First-principles data

Ti₁₂InSn₃ (space group No. 47) / r2SCAN meta-GGA / 5s-projected electron count per Sn site in the occupied bands 1.4 / DOS-weighted average of E − EF over occupied Sn 5s states -8.29 eV / 5p-projected electron count per Sn site in the occupied bands 3.4 / DOS-weighted average of E − EF over occupied Sn 5p states -3.03 eV
Y3MnPd12 (space group P4/mmm) / r2SCAN meta-GGA / density of states at the Fermi energy 0.56 per eV per atom
LaRuRhGa₂ (space group No. 119) / r2SCAN meta-GGA / 5d-projected electron count per La site in the occupied bands 1.9 / DOS-weighted average of E − EF over occupied La 5d states -2.80 eV / 4f-projected electron count per La site in the occupied bands 0.2 / DOS-weighted average of E − EF over occupied La 4f states -1.80 eV / 4d-projected electron count per Ru site in the occupied bands 7.5 / DOS-weighted average of E − EF over occupied Ru 4d states -1.95 eV
Sc4CoRu2In (space group R-3m) / r2SCAN meta-GGA / total magnetic moment per atom 0.00 μ_B/atom
PdAl₃ (space group No. 62) / r2SCAN meta-GGA / Im ε_inter at ħω = 3 eV 20 / Im ε_inter at ħω = 5 eV 5.2
Pd₃Pt₂Zn₃ (space group No. 71) / r2SCAN meta-GGA / unscreened free-carrier plasma energy ħω_p 5.52 eV / minimum Drude plasma frequency over polarization directions 4.97 eV / localised surface plasmon Q factor (−ε1/ε2) for 633 nm light 0.34 / αs (opaque sample) 34 % / T_vis of a 10 nm film 23 % / spectral width of the indefinite-permittivity range 0.00 eV
Cu2Sn (space group P4/nmm) / r2SCAN meta-GGA / stiffness matrix element C11 139 GPa / stiffness matrix element C12 74.8 GPa / stiffness matrix element C13 84.0 GPa / stiffness matrix element C33 191 GPa / stiffness matrix element C44 37.5 GPa / stiffness matrix element C66 43.4 GPa
MgTeO₄ (space group No. 65) / r2SCAN meta-GGA / mean Bader atomic volume of magnesium 4.6 Å3 / mean Bader atomic volume of tellurium 8.8 Å3 / mean Bader atomic volume of oxygen 13.3 Å3
PuZrB₄ (space group No. 191) / r2SCAN meta-GGA / volume-normalized absorption cross section of a small nanosphere in water (400–700 nm) 13 μm²/μm³ / volume-normalized absorption cross section of a small nanosphere in water (700–1350 nm) 4.5 μm²/μm³
Ca4BiAsO (space group I4mm) / r²SCAN shifted to the HSE06 gap / calculated E_onset − Eg 0.20 eV / photon energy hν at the 10 per micron onset of direct absorption 2.58 eV / α_direct at λ = 589 nm 4.8 per μm / ideal solar conversion efficiency of a 0.5 micron thick PV cell without phonon-assisted absorption 20.9 %
Cu₅Sb (space group No. 65) / r2SCAN meta-GGA / mean Bader atomic volume of copper 12.2 Å3 / mean Bader atomic volume of antimony 19.2 Å3
CsErS₂ (space group No. 194) / r²SCAN+rVV10 / density of states effective mass for electrons 1.1 m0 / Nc at 300 K 3e+19 cm⁻³ / energy separation to the next conduction band 0.36 eV / effective mass of holes 1.2 m0 / m*_DOS,h 3.6 m0 / NV (300 K) 1.7e+20 cm⁻³
HfFeSb (space group No. 216) / r2SCAN meta-GGA / bare plasma frequency ωpl 3.08 eV / root-mean-square Fermi velocity 4.26 ×10⁵ m/s / electrical resistivity times electron MFP 22.7 ×10⁻¹⁶ Ω m² / degree of transport spin polarisation -100 %
K₂Tl₃NpS₆ (space group No. 12) / r²SCAN shifted to the HSE06 gap with spin–orbit coupling / n(589 nm) at 6° from the a axis 2.92 / nb(589 nm) 2.96 / index of refraction at 589 nm almost perpendicular to the ab-plane 3.35
LiHSO₄ (space group No. 14) / r²SCAN+rVV10 / mean Bader atomic volume of lithium 3.2 Å3 / mean Bader atomic volume of hydrogen 1.4 Å3 / mean Bader atomic volume of sulfur 3.5 Å3 / mean Bader atomic volume of oxygen 16.9 Å3
MnCo2Zn (space group P4/mmm) / r2SCAN meta-GGA / volume per atom 11.6 Å³/atom